First-principles data

* Al$_{2}$La$_{2}$Pd$_{3}$ in Cmcm: r²SCAN bulk modulus 89 GPa
* INZn$_{2}$ in Pnma: HSE calculated smallest direct band-gap energy E$_{g}$,dir 3.06 eV, bandgap calculated with spin–orbit coupling (SOC) 2.85 eV